potassium phosphinate (KH2PO2) (space group C2/c, monoclinic) | DFT (r2SCAN) | distance to the next valence band: 0.25 eV
KNpO3 (space group Pnma) | hybrid DFT (HSE06) | theoretical least direct gap: 2.72 eV
lithium azide (LiN3) (space group C2/m, monoclinic) | r²SCAN shifted to the HSE06 gap | refractive index at 589 nm (along b): 1.48 | refractive index at 589 nm (at 16° from a): 1.50 | refractive index at 589 nm (at 31° from c): 2.62
C4H3O2N2I (space group P21) | r²SCAN+rVV10 | electron mass (along a): 3.5 m_e | electron mass (along b): 12 m_e
Hf6CrGa2 (space group P-62m, hexagonal) | DFT (r2SCAN) | plasma frequency: 2.22 eV | rms Fermi velocity: 2.46 ×10⁵ m/s | resistivity times mean free path: 26.8 ×10⁻¹⁶ Ω m² | lowest plasma frequency: 1.67 eV | highest plasma frequency: 3.03 eV | resistivity times mean free path along best axis: 16.5 ×10⁻¹⁶ Ω m²
CaMnN3 (space group Cmcm, orthorhombic) | r²SCAN+SOC | magnetic anisotropy constant: 0.26 MJ/m³ | magnetic anisotropy energy: 0.10 meV per magnetic atom
BaBi6O4(AsO4)4 (space group P-1, triclinic) | DFT (r2SCAN) | volume: 15.0 Å³ per atom
MnAg2Au9 (space group P4/mmm, tetragonal) | r²SCAN+SOC | magnetic anisotropy constant: 0.18 MJ/m³ | magnetic anisotropy energy: 0.23 meV per magnetic atom
Ti8Zn2C3N3 (space group P-3m1, trigonal) | DFT (r2SCAN) | permittivity at 633 nm (ε1): 0.73 | permittivity at 633 nm (ε2): 18
C13H9ClCu2N4 (space group P-1, triclinic) | r²SCAN+rVV10 shifted to the HSE06 gap | refractive index at long wavelengths: 1.97 | electronic permittivity: 3.88 | refractive index at 589 nm: 2.09 | birefringence at long wavelengths: 0.580 | birefringence at 589 nm: 0.742 | Abbe number: 8.4
KRhF4 (space group P2_1/c, monoclinic) | DFT (r2SCAN) | energy above hull: 6 meV/atom | cohesive energy: 3.90 eV/atom | density: 4.26 g/cm³
Sc2SnC (space group P63/mmc) | DFT (r2SCAN) | permittivity at 633 nm (ε1): -3.5 | permittivity at 633 nm (ε2): 18